{"formula": "siloxane-terminated α-quartz SiO2(0001), bare", "case": "etch step (*O)3SiF + HF(g) → (*O)2SiF2 + *OH (HF breaking the Si-O back bond; once the site has reacted with 1 HF), 1.44 nm² cell", "xc": "r2SCAN+rVV10", "remark": "charges from the smooth valence density", "total Bader charge of the atoms that came from the gas (at the transition state) [e]": -0.09, "total Bader charge of the atoms that came from the gas (with the products adsorbed) [e]": -0.17}